With r2SCAN+SOC, we obtain for a (100) slab of Pt-Pd-Zn compound Pt2Pd3Zn2 in C2/m, No. 12 (film thickness 13.1 Å) (remark: doubtful: it includes the strain energy of another functional's geometry) a surface energy of 1.80 J/m².

Calculations on a (100) slab of strontium copper silicide SrCu2Si2 in I4/mmm, No. 139 (film thickness 4.1 Å) with r2SCAN+D3(BJ)-ATM+SOC yield a work function of 3.38 eV.

Calculations on a (11-20) slab of Co-Ni-Sn compound CoNiSn4 in R-3m, No. 166 (film thickness 6.5 Å) with HSE06 hybrid DFT yield a calculated band gap of 0.00 eV.

Calculations on the molybdenum ruthenium iridium oxide MoRuIrO6 in P3m1, No. 156 with DFT (PBEsol) yield an elastic constant C13 of 211.3 GPa, an elastic constant C33 of 492.8 GPa, an elastic constant C44 of 147.7 GPa, a largest spin moment on one atom of 1.243 μB, a Poisson's ratio (Hill average) of 0.356 and a longitudinal speed of sound in a polycrystal of 6.809 km/s.

Calculations on a W-on-Ag substitution (WAg) in AgCNO in P21/m, No. 11 (on 1 of 8 sublattice sites) with HSE06+D3(BJ) (remark: doubtful: it includes the strain energy of another functional's geometry) yield a substitution energy of 4.12 eV.

Calculations on the La-Pd-Cd compound LaPdCd in P-62m, No. 189 with vdW-DF-cx yield a density of states within about 0.2 eV of the Fermi level of 0.684 states/eV per atom.

Calculations on a (100) slab of Ta-Mo compound TaMo3 in C2/m, No. 12 (film thickness 4.7 Å) with r2SCAN meta-GGA yield a work function of 3.91 eV.

With r2SCAN meta-GGA, we obtain for the Pd-Cu-In compound PdCuIn4 in P4/mmm, No. 123 an elastic constant C11 of 121.9 GPa, an elastic constant C12 of 53.06 GPa, an elastic constant C13 of 57.42 GPa and an elastic constant C33 of 132.9 GPa.

With r2SCAN meta-GGA, we obtain for a (11-20) slab of CHfSZr in R3m, No. 160 (film thickness 6.7 Å) a calculated band gap of 0.00 eV.

With DFT-LDA, we obtain for a neutral Ag vacancy (site 2 of 2) in RbAgBr3 in I4/m (30-atom cell, from the pure elements) (remark: doubtful: it includes the strain energy of another functional's geometry) a formation energy of 1.42 eV.

Calculations on a neutral H interstitial (H_i) in yttrium gallium antimonide YGa2Sb in P4/mmm, No. 123 (supercell size: 32 atoms) with r2SCAN meta-GGA yield a largest shift of a host atom of 0.316 Å.

Calculations on a (100) slab of cadmium vanadium oxide CdVO3 in Pnma, No. 62 (film thickness 21.4 Å) with HSE06 hybrid DFT yield a mean distance to the nearest neighbour of 1.862 Å, a distance between the film's outermost nuclei of 19.62 Å and a shortest distance between two atoms of 1.651 Å.